According to r2SCAN on HSE06 geometries, Ti incorporated on the Zr sublattice (Ti_{Zr}) in m-zirconia (charge +1, spin 1/2, about C1 symmetry, nucleus: Zr with 7 O at 2.04 to 2.26 Å, 2.26 Å from the atom with the most spin) (remark: hardly checked against measurements for such a metal; a lower, rearranged state exists; the isotropic part lacks core polarization; in a test radical the isotropic part was over 25% off the all-electron value) has a ⁹¹Zr anisotropic hyperfine coupling constant b (A∥ = a + 2b) of 0.42 MHz.
According to HSE06, the H-H pair (H_{i}–H_{i}) in ordered Hf0.5Zr0.5O2 in Pc (polar orthorhombic phase, Hf and Zr in alternate (001) planes, charge -1, spin 1/2, about C1 symmetry, nucleus: Zr with 1 H at 2.10 Å and 7 O at 2.10 to 2.37 Å, with the most spin) (remark: hardly checked against measurements for such a metal; this charge is never the stable one; the orbital term is left out, and may be large; the isotropic part lacks core polarization) has a ⁹¹Zr anisotropic hyperfine coupling constant b (A∥ = a + 2b) of -8.41 MHz.